Computed values

HSE12 run on CaCu8Zn4 (C2/m) finished: density of states within about 0.4 eV of the Fermi level = 0.271 states/eV per atom
r2SCAN+SOC run on HfNi₆Sn (P4/mmm), bismuth substitutional on tin (Bi(Sn)), site fraction 1/4 (remark: doubtful: the average over energy may be far from the value at the Fermi level itself, and can even change the other way) finished: density of states within about 0.4 eV of the Fermi level = 0.490 states/eV per atom
DFT (r2SCAN) run on α-C₃Mg₂ finished: bulk modulus = 96 GPa [experiment: C3Mg2 (β, monoclinic, C2/m): bulk modulus 103 GPa]
DFT (PBEsol) run on Nb2MoGe6 (C222), (001) surface, 20.1 Å film finished: work function = 4.15 eV
SevenNet-l3i5 (machine-learned potential) run on CdGe₂O₆Sn (C2/c) finished: volume = 14.8 Å³ per atom
hybrid DFT (HSE06) run on Al₉CuNi₂Pt₃ (P3m1), gold substitutional on platinum (Au(Pt)) (site 1 of 3), site fraction 1/9 finished: substitution energy = 1.82 eV
hybrid DFT (HSE06) run on IrB (Pnma), (010) surface, 5.7 Å film finished: density of states within about 0.4 eV of the Fermi level = 0.187 states/eV per atom
DFT (r2SCAN) run on Ta2Mo9 (P-1), (100) surface, 15.5 Å film finished: density of states within about 0.2 eV of the Fermi level = 0.720 states/eV per atom
hybrid DFT (HSE06) run on MgSn₃ (I4/mmm) finished: density of states within about 0.4 eV of the Fermi level = 0.452 states/eV per atom
DFT-LDA run on BiCuS₂(1 0 0) slab (Fdd2), 5.7 Å thick finished: work function = 5.27 eV
HSE06+BSE run on ordered Hf₀.₅Zr₀.₅SiO₄ (I4̄m2) finished: binding energy of the lowest direct exciton = 0.927 eV, energy of the lowest bright exciton = 6.065 eV, onset of strong absorption (10 per μm) = 5.979 eV, reflectance at 589 nm = 10.82 %, refractive index at 589 nm = 1.980
DFT (r2SCAN) run on ordered Ga₁.₅Al₀.₅NAs(0 1 0) slab (Cm), 5.3 Å thick finished: mean distance to the nearest neighbour = 2.020 Å, distance between the film's outermost nuclei = 4.522 Å, shortest distance between two atoms = 1.823 Å